Simulation summary

[DFT (PBEsol)] α-cristobalite SiO2(101) slab bearing 4.9 single silanols (≡Si-OH) per square nanometer of surface, band of the Hf-O stretch of OH bonded to Hf (mixed with the bend of OH bonded to Hf; the 2nd highest in wavenumber of 3 such; one mode per cell) at the reacting site before the step Hf-O-H* + SiH(NMe2)3 → Hf-O-SiH(NMe2)2* + HNMe2 (earlier: HfCl4 binds at O-H and loses Cl as HCl, then H2O replaces the grafted group's Cl with OH, releasing HCl (three times)), slab model with a cell area of 1.6 nm² (remark: not checked against measurements; less sure, as it couples to atoms that were held): infrared intensity (per cell, field normal to the surface) = 1.7 km/mol